- SiO2/Si(001) stack under +1.5% biaxial strain (tensile), Si atom (bonded to 3 Si at 2.37 to 2.48 Å; 2.1 Å from the defect's centre; 8.6 Å into the Si from the interface) at a Si vacancy (charge +1; spin moment 1 μB; 7.6 Å into the Si from the interface) in a stack: DFT-HSE06 (remark: one small model of the interface) intrinsic-atomic-orbital (IAO) charge of Si (ground state) 0.00 e